TM gives VZr3Hf2N6 in P-62m a V/N of 11.3 A^3/atom. GGA-PBEsol gives Cd2SeS in P-4m2 (SL with (m, n) = (4, 4)) (remark: doubtful: the k-mesh, or the interpolation on it, may be too coarse) a lattice thermal conductivity (κ_xx + κ_yy + κ_zz)/3 at 300 K of 6.092 W/m-K, a c-axis lattice thermal conductivity at 300 K of 5.674 W/m-K and an orientation-averaged phonon thermal conductivity at 300 K for isotopically pure material of 6.251 W/m-K. HSE gives EuSc2O4I in P4/mmm a max. atomic spin moment m_s of 5.988 μ_B. HSE predicts that α-AuTi has a calculated band gap E_g of 0.00 eV. r²SCAN gives Al2GaInSb3As in Cm a CBM effective mass of 0.13 m_e. HSE predicts that AuSr2O4 in I4/mmm has a bulk elastic modulus of 122 GPa. PET-OMat-S (machine-learned potential) gives MgHfCu2 in P4/mmm a lowest zone-centre optic mode frequency (negative when imaginary) of 127.1 cm-1. r²SCAN predicts that Ag2Au2CaBa in P-3m1 has a unit cell dimension a of 4.787 angstrom, a c-axis length of 7.774 angstrom, a density ρ of 8.472 g/cc and an average distance from each atom to its closest neighbor of 2.967 angstrom. AM05+SOC predicts that SnCu4Co in F-43m (remark: not the ground state; doubtful) has a magnetic moment per atom of 0.24 Bohr magnetons per atom. HSE12s gives Zn2CuGe in Pmm2 a DOS within ~0.2 eV of E_F of 0.232 states/eV per atom and a mean Fermi velocity ⟨v_F⟩ of 10.62 10⁵ m/s. r²SCAN gives Al2In2P3N in Pmm2 a formation energy per atom of -0.46 eV atom⁻¹. optB88-vdW predicts that InBNAs in Amm2 has an orientationally averaged effective hole mass (harmonic average) of 0.194 m_e. PBEsol+SOC predicts that PdCeP in P6_3/mmc has a magnetic moment per atom of 0.29 Bohr magnetons per atom. HSE predicts that Si5C3Ge2 in I-4m2 (+1.6% (001) biaxial strain) has a V/N of 14.2 A^3/atom. LAK gives ZnYPO in P4/nmm (remark: doubtful: it includes the strain energy of another functional's geometry) a formation energy per atom of -2.05 eV atom⁻¹. PBEsol+DMFT predicts that AlMo2C in R-3m (using the Ti2AlC cell parameters) has a maximum long-time d-shell magnetic moment in the paramagnetic phase of 0.190 μ_B, a maximum instantaneous local moment of a d shell of 1.754 μ_B and a quasiparticle mass enhancement of 1.125. PBEsol+D3 gives CuK4RbSb2 in R-3m a formation energy per atom of -0.39 eV atom⁻¹. r²SCAN predicts that SnBaLi2O4 in I-42m has a V/N of 14.0 A^3/atom. SevenNet-l3i5+D3(BJ) (machine-learned potential) predicts that CsN3 in P4/mmm has a lowest zone-centre optic mode frequency (negative when imaginary) of 75.14 cm-1. r²SCAN predicts that In3Zn3Pt2PdZr3 in Imm2 (under an applied pressure of 5 GPa) has a largest Zn–ligand distance in the first coordination shell of 3.326 angstrom and a relative volume change of -3.357 %. optPBE-vdW gives ZnPtScMg in F-43m a C44 of 57.91 GPa, a polycrystalline Poisson's ratio ν (Hill average) of 0.326, a longitudinal wave velocity of the polycrystalline aggregate of 4.309 km/s, a transverse acoustic velocity v_T in polycrystalline form of 2.188 km/s and a θ_D from the mean sound velocity of 281.6 K. LDA predicts that CsNCO in R3m has a V/N of 24.3 A^3/atom. GGA-PBEsol gives Ga2CaAs2 in R-3m a bulk elastic modulus of 60 GPa. Measurements on Ta2BaO6 (orthorhombic) find a band gap of 4.1 eV. HSE gives Ta2BaO6 in Pbam a calculated band gap E_g of 4.47 eV.